We ran r²SCAN on HfCuGe (space group I4/mmm) and found that its plasma frequency ω_p is 4.38 eV, its root-mean-square Fermi velocity is 6.98 ×10⁵ m/s, its ρλ is 18.2 ×10⁻¹⁶ Ω m², its min. plasma freq. is 3.88 eV, its maximum plasma frequency is 4.61 eV and its product of resistivity and electron mean free path along the most favourable axis is 16.6 ×10⁻¹⁶ Ω m².
We ran r²SCAN on Mg3Pt2In (space group Cmmm) and found that its plasma frequency ω_p is 6.00 eV, its root-mean-square Fermi velocity is 8.91 ×10⁵ m/s, its ρλ is 12.6 ×10⁻¹⁶ Ω m², its min. plasma freq. is 5.74 eV, its maximum plasma frequency is 6.29 eV and its product of resistivity and electron mean free path along the most favourable axis is 11.8 ×10⁻¹⁶ Ω m².
When Sr3Pa2PuP6 (space group C2/m) is calculated with r²SCAN+rVV10, the plasma frequency ω_p is 1.48 eV, the root-mean-square Fermi velocity is 1.96 ×10⁵ m/s, the ρλ is 48.8 ×10⁻¹⁶ Ω m², the min. plasma freq. is 1.32 eV, the maximum plasma frequency is 1.66 eV and the product of resistivity and electron mean free path along the most favourable axis is 41.1 ×10⁻¹⁶ Ω m².
When Ti2Nb5Ru (space group Pbam) is calculated with r²SCAN, the plasma frequency ω_p is 5.15 eV, the root-mean-square Fermi velocity is 3.79 ×10⁵ m/s, the ρλ is 7.39 ×10⁻¹⁶ Ω m², the min. plasma freq. is 3.88 eV, the maximum plasma frequency is 6.09 eV and the product of resistivity and electron mean free path along the most favourable axis is 5.16 ×10⁻¹⁶ Ω m².
We ran r²SCAN on BiPt2O6 (space group P-31m) and found that its plasma frequency ω_p is 2.31 eV, its root-mean-square Fermi velocity is 3.33 ×10⁵ m/s, its ρλ is 33.4 ×10⁻¹⁶ Ω m², its min. plasma freq. is 1.90 eV, its maximum plasma frequency is 2.97 eV and its product of resistivity and electron mean free path along the most favourable axis is 22.4 ×10⁻¹⁶ Ω m².
We ran r²SCAN on SrPd3Ge (space group Imma) and found that its plasma frequency ω_p is 3.94 eV, its root-mean-square Fermi velocity is 5.56 ×10⁵ m/s, its ρλ is 18.8 ×10⁻¹⁶ Ω m², its min. plasma freq. is 3.70 eV, its maximum plasma frequency is 4.11 eV and its product of resistivity and electron mean free path along the most favourable axis is 16.9 ×10⁻¹⁶ Ω m².
We ran r²SCAN+rVV10 on La5As4Se (space group C2/m) and found that its plasma frequency ω_p is 2.99 eV, its root-mean-square Fermi velocity is 6.57 ×10⁵ m/s, its ρλ is 36.7 ×10⁻¹⁶ Ω m², its min. plasma freq. is 2.80 eV, its maximum plasma frequency is 3.13 eV and its product of resistivity and electron mean free path along the most favourable axis is 33.9 ×10⁻¹⁶ Ω m².
When 6H perovskite NaBa3Os2O9 is calculated with r²SCAN, the plasma frequency ω_p is 0.57 eV, the root-mean-square Fermi velocity is 0.80 ×10⁵ m/s, the ρλ is 133 ×10⁻¹⁶ Ω m², the min. plasma freq. is 0.48 eV, the maximum plasma frequency is 0.71 eV and the product of resistivity and electron mean free path along the most favourable axis is 92.0 ×10⁻¹⁶ Ω m².
When Ba2AgAu (space group Amm2) is calculated with r²SCAN, the plasma frequency ω_p is 3.78 eV, the root-mean-square Fermi velocity is 5.13 ×10⁵ m/s, the ρλ is 18.3 ×10⁻¹⁶ Ω m², the min. plasma freq. is 3.03 eV, the maximum plasma frequency is 4.50 eV and the product of resistivity and electron mean free path along the most favourable axis is 13.4 ×10⁻¹⁶ Ω m².
We ran r²SCAN on Sc4RhIr2 (space group R-3m) and found that its plasma frequency ω_p is 3.72 eV, its root-mean-square Fermi velocity is 4.09 ×10⁵ m/s, its ρλ is 15.7 ×10⁻¹⁶ Ω m², its min. plasma freq. is 3.58 eV, its maximum plasma frequency is 3.99 eV and its product of resistivity and electron mean free path along the most favourable axis is 13.6 ×10⁻¹⁶ Ω m².
We ran r²SCAN on Mg6GaSn (space group Amm2) and found that its plasma frequency ω_p is 6.24 eV, its root-mean-square Fermi velocity is 9.70 ×10⁵ m/s, its ρλ is 13.1 ×10⁻¹⁶ Ω m², its min. plasma freq. is 5.62 eV, its maximum plasma frequency is 6.85 eV and its product of resistivity and electron mean free path along the most favourable axis is 11.2 ×10⁻¹⁶ Ω m².
We ran r²SCAN on Rh4Pd2Sn2B (space group I4/mmm) and found that its plasma frequency ω_p is 2.32 eV, its root-mean-square Fermi velocity is 1.97 ×10⁵ m/s, its ρλ is 20.4 ×10⁻¹⁶ Ω m², its min. plasma freq. is 1.80 eV, its maximum plasma frequency is 2.54 eV and its product of resistivity and electron mean free path along the most favourable axis is 18.6 ×10⁻¹⁶ Ω m².
When Ca2LaAu3 (space group Cmmm) is calculated with r²SCAN, the plasma frequency ω_p is 4.87 eV, the root-mean-square Fermi velocity is 6.24 ×10⁵ m/s, the ρλ is 13.8 ×10⁻¹⁶ Ω m², the min. plasma freq. is 4.05 eV, the maximum plasma frequency is 5.35 eV and the product of resistivity and electron mean free path along the most favourable axis is 12.1 ×10⁻¹⁶ Ω m².
We ran r²SCAN on HfPd4Al3 (space group R-3m) and found that its plasma frequency ω_p is 5.16 eV, its root-mean-square Fermi velocity is 5.87 ×10⁵ m/s, its ρλ is 11.6 ×10⁻¹⁶ Ω m², its min. plasma freq. is 5.04 eV, its maximum plasma frequency is 5.21 eV and its product of resistivity and electron mean free path along the most favourable axis is 11.4 ×10⁻¹⁶ Ω m².
We ran r²SCAN on Y2PdZn (space group P4/mmm) and found that its plasma frequency ω_p is 4.42 eV, its root-mean-square Fermi velocity is 5.48 ×10⁵ m/s, its ρλ is 14.0 ×10⁻¹⁶ Ω m², its min. plasma freq. is 4.12 eV, its maximum plasma frequency is 4.57 eV and its product of resistivity and electron mean free path along the most favourable axis is 13.2 ×10⁻¹⁶ Ω m².
When MgPd3Au2 (space group P-62m) is calculated with r²SCAN, the plasma frequency ω_p is 5.50 eV, the root-mean-square Fermi velocity is 7.17 ×10⁵ m/s, the ρλ is 12.1 ×10⁻¹⁶ Ω m², the min. plasma freq. is 5.20 eV, the maximum plasma frequency is 5.65 eV and the product of resistivity and electron mean free path along the most favourable axis is 10.9 ×10⁻¹⁶ Ω m².
When Y5Ge3S (space group P63/mcm) is calculated with r²SCAN, the plasma frequency ω_p is 1.61 eV, the root-mean-square Fermi velocity is 2.30 ×10⁵ m/s, the ρλ is 47.6 ×10⁻¹⁶ Ω m², the min. plasma freq. is 1.54 eV, the maximum plasma frequency is 1.73 eV and the product of resistivity and electron mean free path along the most favourable axis is 39.3 ×10⁻¹⁶ Ω m².
When Ca2MgCu4Si3 (space group P-4m2) is calculated with r²SCAN, the plasma frequency ω_p is 5.19 eV, the root-mean-square Fermi velocity is 6.74 ×10⁵ m/s, the ρλ is 13.1 ×10⁻¹⁶ Ω m², the min. plasma freq. is 5.14 eV, the maximum plasma frequency is 5.29 eV and the product of resistivity and electron mean free path along the most favourable axis is 13.0 ×10⁻¹⁶ Ω m².
We ran r²SCAN on SrMgAu2In (space group I-4m2) and found that its plasma frequency ω_p is 5.52 eV, its root-mean-square Fermi velocity is 7.35 ×10⁵ m/s, its ρλ is 12.9 ×10⁻¹⁶ Ω m², its min. plasma freq. is 5.08 eV, its maximum plasma frequency is 5.73 eV and its product of resistivity and electron mean free path along the most favourable axis is 11.4 ×10⁻¹⁶ Ω m².
When Mg14ZrGa (space group Amm2) is calculated with r²SCAN, the plasma frequency ω_p is 3.95 eV, the root-mean-square Fermi velocity is 5.26 ×10⁵ m/s, the ρλ is 18.2 ×10⁻¹⁶ Ω m², the min. plasma freq. is 3.56 eV, the maximum plasma frequency is 4.15 eV and the product of resistivity and electron mean free path along the most favourable axis is 17.1 ×10⁻¹⁶ Ω m².
We ran r²SCAN on MnAl3 (space group Pmmn) and found that its plasma frequency ω_p is 2.08 eV, its root-mean-square Fermi velocity is 3.28 ×10⁵ m/s, its ρλ is 41.8 ×10⁻¹⁶ Ω m², its min. plasma freq. is 1.27 eV, its maximum plasma frequency is 2.73 eV and its product of resistivity and electron mean free path along the most favourable axis is 28.8 ×10⁻¹⁶ Ω m².
We ran r²SCAN+rVV10 on Sr6AsS4 (space group Cmcm) and found that its plasma frequency ω_p is 0.20 eV, its root-mean-square Fermi velocity is 1.70 ×10⁵ m/s, its min. plasma freq. is 0.15 eV, its maximum plasma frequency is 0.23 eV and its current spin polarisation P is 6 %.
We ran r²SCAN on Sc4IrZn2Al (space group R-3m) and found that its plasma frequency ω_p is 3.09 eV, its root-mean-square Fermi velocity is 3.43 ×10⁵ m/s, its ρλ is 19.4 ×10⁻¹⁶ Ω m², its min. plasma freq. is 2.93 eV, its maximum plasma frequency is 3.17 eV and its product of resistivity and electron mean free path along the most favourable axis is 18.7 ×10⁻¹⁶ Ω m².
We ran r²SCAN on CeNi2Si2 (space group I4/mmm) and found that its plasma frequency ω_p is 3.51 eV, its root-mean-square Fermi velocity is 3.28 ×10⁵ m/s, its ρλ is 14.9 ×10⁻¹⁶ Ω m², its min. plasma freq. is 3.26 eV, its maximum plasma frequency is 3.97 eV and its product of resistivity and electron mean free path along the most favourable axis is 11.8 ×10⁻¹⁶ Ω m².